Computed values

Sc12Ir3Br16 (space group P-1) was studied in HSE06, where its max. abs. magnetic moment per Sc atom (within atomic spheres) equals 0.15 μB.

Within HSE06, TaVSe3 (space group C2/m) is found to have a max. abs. magnetic moment per V atom (within atomic spheres) of 1.01 μB and a max. abs. magnetic moment per Ta atom (within atomic spheres) of 0.19 μB.